{"formula": "AlAs", "sg": "F-43m, cubic", "case": "sheared along [11-2] on the (111) plane with hydrostatic pressure held at 4 GPa, remaining stresses relaxed, stress and strain referenced to the hydrostatically compressed crystal", "xc": "DFT (r2SCAN)", "Al-As bond length (most elongated bond of this type) under a shear strain of 38.5% [Å]": 2.478, "Al-As bond length (most elongated bond of this type) under a shear strain of 42% [Å]": 2.486, "Al-As bond length (most elongated bond of this type) under a shear strain of 45.5% [Å]": 2.493}